## NaAgF6 (sodium silver fluoride) [R-3]
GW (G0W0 from HSE06) results
calculated band-gap energy: 6.1 eV